Simulation summary

an isolated pair of neutral Nb and Hf atoms, lowest electronic state found
functional: scalar-relativistic r2SCAN
E(HOMO) at a distance of 0.8 Å: -5.47 eV
E(HOMO) at a distance of 0.9 Å: -4.91 eV
E(HOMO) at a distance of 1 Å: -4.42 eV
E(HOMO) at a distance of 1.1 Å: -4.19 eV
E(HOMO) at a distance of 1.2 Å: -4.10 eV
E(HOMO) at a distance of 1.3 Å: -4.02 eV

an isolated pair of neutral N and Te atoms, lowest electronic state found
functional: scalar-relativistic r2SCAN
E(HOMO) at a distance of 1 Å: -4.10 eV
E(HOMO) at a distance of 1.1 Å: -3.78 eV
E(HOMO) at a distance of 1.2 Å: -3.82 eV
E(HOMO) at a distance of 1.3 Å: -3.97 eV
E(HOMO) at a distance of 1.4 Å: -4.17 eV
E(HOMO) at a distance of 1.5 Å: -4.41 eV

single gas-phase pair of neutral Sc and Zr atoms, energetically lowest electronic state obtained
functional: scalar-relativistic r2SCAN
E(HOMO) at a distance of 1.2 Å: -2.87 eV
E(HOMO) at a distance of 1.3 Å: -2.91 eV
E(HOMO) at a distance of 1.4 Å: -2.71 eV
E(HOMO) at a distance of 1.5 Å: -2.80 eV
E(HOMO) at a distance of 1.6 Å: -2.63 eV
E(HOMO) at a distance of 1.8 Å: -2.50 eV

single gas-phase pair of neutral P and La atoms, energetically lowest electronic state obtained
functional: scalar-relativistic r2SCAN
E(HOMO) at a distance of 0.25 Å: -3.71 eV
E(HOMO) at a distance of 0.3 Å: -3.33 eV
E(HOMO) at a distance of 0.35 Å: -3.60 eV
E(HOMO) at a distance of 0.4 Å: -3.75 eV
E(HOMO) at a distance of 0.45 Å: -3.73 eV
E(HOMO) at a distance of 0.5 Å: -4.26 eV

an isolated pair of neutral P and Sr atoms, lowest electronic state found
functional: scalar-relativistic r2SCAN
E(HOMO) at a distance of 1.1 Å: -1.94 eV
E(HOMO) at a distance of 1.2 Å: -2.84 eV
E(HOMO) at a distance of 1.3 Å: -2.88 eV
E(HOMO) at a distance of 1.4 Å: -2.94 eV
E(HOMO) at a distance of 1.5 Å: -3.01 eV
E(HOMO) at a distance of 1.6 Å: -2.88 eV

single gas-phase pair of neutral Ca and Fe atoms, energetically lowest electronic state obtained
functional: scalar-relativistic r2SCAN
E(HOMO) at a distance of 1.1 Å: -3.95 eV
E(HOMO) at a distance of 1.2 Å: -3.02 eV
E(HOMO) at a distance of 1.3 Å: -2.40 eV
E(HOMO) at a distance of 1.4 Å: -2.96 eV
E(HOMO) at a distance of 1.5 Å: -3.09 eV
E(HOMO) at a distance of 1.6 Å: -3.31 eV

single gas-phase pair of neutral Ni and Cs atoms, energetically lowest electronic state obtained
functional: scalar-relativistic r2SCAN
E(HOMO) at a distance of 0.3 Å: -3.75 eV
E(HOMO) at a distance of 0.35 Å: -4.42 eV
E(HOMO) at a distance of 0.4 Å: -2.97 eV
E(HOMO) at a distance of 0.45 Å: -1.54 eV
E(HOMO) at a distance of 0.5 Å: -3.07 eV
E(HOMO) at a distance of 0.6 Å: -2.98 eV

single gas-phase pair of neutral K and Cu atoms, energetically lowest electronic state obtained
functional: scalar-relativistic r2SCAN
E(HOMO) at a distance of 0.2 Å: -4.18 eV
E(HOMO) at a distance of 0.25 Å: -5.42 eV
E(HOMO) at a distance of 0.3 Å: -4.90 eV
E(HOMO) at a distance of 0.35 Å: -4.48 eV
E(HOMO) at a distance of 0.4 Å: -4.25 eV
E(HOMO) at a distance of 0.45 Å: -4.55 eV

an isolated pair of neutral Ni and Sn atoms, lowest electronic state found
functional: scalar-relativistic r2SCAN
E(HOMO) at a distance of 0.3 Å: -2.62 eV
E(HOMO) at a distance of 0.35 Å: -4.14 eV
E(HOMO) at a distance of 0.4 Å: -6.75 eV
E(HOMO) at a distance of 0.45 Å: -6.40 eV
E(HOMO) at a distance of 0.5 Å: -5.87 eV
E(HOMO) at a distance of 0.6 Å: -5.41 eV

single gas-phase pair of neutral Ne and Pd atoms, energetically lowest electronic state obtained
functional: scalar-relativistic r2SCAN
E(HOMO) at a distance of 0.5 Å: -5.98 eV
E(HOMO) at a distance of 0.6 Å: -6.07 eV
E(HOMO) at a distance of 0.7 Å: -5.77 eV
E(HOMO) at a distance of 0.8 Å: -5.30 eV
E(HOMO) at a distance of 0.9 Å: -4.98 eV
E(HOMO) at a distance of 1 Å: -4.99 eV

single gas-phase pair of neutral B and Sc atoms, energetically lowest electronic state obtained
functional: scalar-relativistic r2SCAN
E(HOMO) at a distance of 0.8 Å: -4.98 eV
E(HOMO) at a distance of 0.9 Å: -4.99 eV
E(HOMO) at a distance of 1 Å: -5.01 eV
E(HOMO) at a distance of 1.1 Å: -4.98 eV
E(HOMO) at a distance of 1.2 Å: -4.76 eV
E(HOMO) at a distance of 1.3 Å: -4.30 eV

single gas-phase pair of neutral He and Zr atoms, energetically lowest electronic state obtained
functional: scalar-relativistic r2SCAN
E(HOMO) at a distance of 2.2 Å: -3.21 eV
E(HOMO) at a distance of 2.4 Å: -3.21 eV

single gas-phase pair of neutral Ga and W atoms, energetically lowest electronic state obtained
functional: scalar-relativistic r2SCAN
E(HOMO) at a distance of 0.35 Å: -5.69 eV
E(HOMO) at a distance of 0.4 Å: -5.16 eV
E(HOMO) at a distance of 0.45 Å: -5.10 eV
E(HOMO) at a distance of 0.5 Å: -5.20 eV
E(HOMO) at a distance of 0.6 Å: -4.72 eV
E(HOMO) at a distance of 0.7 Å: -4.59 eV

single gas-phase pair of neutral Be and Br atoms, energetically lowest electronic state obtained
functional: scalar-relativistic r2SCAN
E(HOMO) at a distance of 1.4 Å: -4.64 eV
E(HOMO) at a distance of 1.5 Å: -4.76 eV
E(HOMO) at a distance of 1.6 Å: -4.90 eV

single gas-phase pair of neutral Li and Sr atoms, energetically lowest electronic state obtained
functional: scalar-relativistic r2SCAN
E(HOMO) at a distance of 1.4 Å: -2.76 eV
E(HOMO) at a distance of 1.5 Å: -2.77 eV
E(HOMO) at a distance of 1.6 Å: -2.76 eV
E(HOMO) at a distance of 1.8 Å: -3.52 eV
E(HOMO) at a distance of 2 Å: -3.26 eV
E(HOMO) at a distance of 2.2 Å: -2.95 eV

single gas-phase pair of neutral He and Sr atoms, energetically lowest electronic state obtained
functional: scalar-relativistic r2SCAN
E(HOMO) at a distance of 1.3 Å: -3.38 eV
E(HOMO) at a distance of 1.4 Å: -3.33 eV
E(HOMO) at a distance of 1.5 Å: -3.29 eV
E(HOMO) at a distance of 1.6 Å: -3.27 eV
E(HOMO) at a distance of 1.8 Å: -3.24 eV
E(HOMO) at a distance of 2 Å: -3.24 eV

single gas-phase pair of neutral Cr and Bi atoms, energetically lowest electronic state obtained
functional: scalar-relativistic r2SCAN
E(HOMO) at a distance of 0.7 Å: -4.00 eV
E(HOMO) at a distance of 0.8 Å: -3.98 eV
E(HOMO) at a distance of 0.9 Å: -3.84 eV
E(HOMO) at a distance of 1 Å: -5.01 eV
E(HOMO) at a distance of 1.1 Å: -4.55 eV
E(HOMO) at a distance of 1.2 Å: -4.72 eV

an isolated pair of neutral Ne and Ag atoms, lowest electronic state found
functional: scalar-relativistic r2SCAN
E(HOMO) at a distance of 1.8 Å: -4.14 eV
E(HOMO) at a distance of 2 Å: -4.35 eV
E(HOMO) at a distance of 2.2 Å: -4.51 eV
E(HOMO) at a distance of 2.4 Å: -4.64 eV
E(HOMO) at a distance of 2.6 Å: -4.74 eV
E(HOMO) at a distance of 2.8 Å: -4.80 eV

an isolated pair of neutral Na and In atoms, lowest electronic state found
functional: scalar-relativistic r2SCAN
E(HOMO) at a distance of 0.2 Å: -7.62 eV
E(HOMO) at a distance of 0.25 Å: -7.58 eV
E(HOMO) at a distance of 0.3 Å: -7.41 eV
E(HOMO) at a distance of 0.35 Å: -6.75 eV
E(HOMO) at a distance of 0.4 Å: -5.94 eV
E(HOMO) at a distance of 0.45 Å: -5.66 eV

single gas-phase pair of neutral Li and W atoms, energetically lowest electronic state obtained
functional: scalar-relativistic r2SCAN
E(HOMO) at a distance of 0.4 Å: -5.90 eV
E(HOMO) at a distance of 0.45 Å: -5.98 eV
E(HOMO) at a distance of 0.5 Å: -5.61 eV
E(HOMO) at a distance of 0.6 Å: -5.03 eV
E(HOMO) at a distance of 0.7 Å: -4.73 eV
E(HOMO) at a distance of 0.8 Å: -4.62 eV

single gas-phase pair of neutral Li and Cs atoms, energetically lowest electronic state obtained
functional: scalar-relativistic r2SCAN
E(HOMO) at a distance of 0.1 Å: -2.93 eV
E(HOMO) at a distance of 0.125 Å: -1.89 eV
E(HOMO) at a distance of 0.15 Å: -2.09 eV
E(HOMO) at a distance of 0.2 Å: -2.52 eV
E(HOMO) at a distance of 0.25 Å: -2.49 eV
E(HOMO) at a distance of 0.3 Å: -2.54 eV

single gas-phase pair of neutral As and In atoms, energetically lowest electronic state obtained
functional: scalar-relativistic r2SCAN
E(HOMO) at a distance of 0.7 Å: -2.58 eV
E(HOMO) at a distance of 0.8 Å: -3.78 eV
E(HOMO) at a distance of 0.9 Å: -6.57 eV
E(HOMO) at a distance of 1 Å: -7.25 eV
E(HOMO) at a distance of 1.1 Å: -7.19 eV
E(HOMO) at a distance of 1.2 Å: -6.91 eV

single gas-phase pair of neutral Ti and Cs atoms, energetically lowest electronic state obtained
functional: scalar-relativistic r2SCAN
E(HOMO) at a distance of 0.3 Å: -5.65 eV
E(HOMO) at a distance of 0.35 Å: -3.82 eV
E(HOMO) at a distance of 0.4 Å: -5.67 eV
E(HOMO) at a distance of 0.45 Å: -4.43 eV
E(HOMO) at a distance of 0.5 Å: -4.47 eV
E(HOMO) at a distance of 0.6 Å: -3.80 eV

single gas-phase pair of neutral Pd and Cd atoms, energetically lowest electronic state obtained
functional: scalar-relativistic r2SCAN
E(HOMO) at a distance of 2.4 Å: -4.46 eV

an isolated pair of neutral Ge and Rh atoms, lowest electronic state found
functional: scalar-relativistic r2SCAN
E(HOMO) at a distance of 1.3 Å: -3.84 eV
E(HOMO) at a distance of 1.4 Å: -3.98 eV
E(HOMO) at a distance of 1.5 Å: -4.11 eV
E(HOMO) at a distance of 1.6 Å: -4.22 eV
E(HOMO) at a distance of 1.8 Å: -4.39 eV
E(HOMO) at a distance of 2 Å: -4.35 eV

single gas-phase pair of neutral Sc and Re atoms, energetically lowest electronic state obtained
functional: scalar-relativistic r2SCAN
E(HOMO) at a distance of 1.3 Å: -3.79 eV
E(HOMO) at a distance of 1.4 Å: -3.24 eV
E(HOMO) at a distance of 1.5 Å: -2.88 eV
E(HOMO) at a distance of 1.6 Å: -3.60 eV
E(HOMO) at a distance of 1.8 Å: -3.36 eV
E(HOMO) at a distance of 2 Å: -3.48 eV

single gas-phase pair of neutral F and W atoms, energetically lowest electronic state obtained
functional: scalar-relativistic r2SCAN
E(HOMO) at a distance of 0.5 Å: -3.01 eV
E(HOMO) at a distance of 0.6 Å: -2.84 eV
E(HOMO) at a distance of 0.7 Å: -3.30 eV
E(HOMO) at a distance of 0.8 Å: -3.64 eV
E(HOMO) at a distance of 0.9 Å: -4.03 eV
E(HOMO) at a distance of 1 Å: -4.22 eV

single gas-phase pair of neutral Na and Ba atoms, energetically lowest electronic state obtained
functional: scalar-relativistic r2SCAN
E(HOMO) at a distance of 0.2 Å: -2.48 eV
E(HOMO) at a distance of 0.25 Å: -2.21 eV
E(HOMO) at a distance of 0.3 Å: -2.21 eV
E(HOMO) at a distance of 0.35 Å: -2.20 eV
E(HOMO) at a distance of 0.4 Å: -1.87 eV
E(HOMO) at a distance of 0.45 Å: -2.91 eV

single gas-phase pair of neutral Mn and Ru atoms, energetically lowest electronic state obtained
functional: scalar-relativistic r2SCAN
E(HOMO) at a distance of 2 Å: -4.10 eV

an isolated pair of neutral He and Br atoms, lowest electronic state found
functional: scalar-relativistic r2SCAN
E(HOMO) at a distance of 2.2 Å: -7.65 eV
E(HOMO) at a distance of 2.4 Å: -7.68 eV
E(HOMO) at a distance of 2.6 Å: -7.71 eV
E(HOMO) at a distance of 2.8 Å: -7.72 eV

single gas-phase pair of neutral Mn and Y atoms, energetically lowest electronic state obtained
functional: scalar-relativistic r2SCAN
E(HOMO) at a distance of 0.6 Å: -3.10 eV
E(HOMO) at a distance of 0.7 Å: -2.81 eV
E(HOMO) at a distance of 0.8 Å: -2.77 eV
E(HOMO) at a distance of 0.9 Å: -4.45 eV
E(HOMO) at a distance of 1 Å: -5.47 eV
E(HOMO) at a distance of 1.1 Å: -4.13 eV

single gas-phase pair of neutral Ca and Cu atoms, energetically lowest electronic state obtained
functional: scalar-relativistic r2SCAN
E(HOMO) at a distance of 1.8 Å: -3.11 eV
E(HOMO) at a distance of 2 Å: -3.18 eV
E(HOMO) at a distance of 2.2 Å: -3.28 eV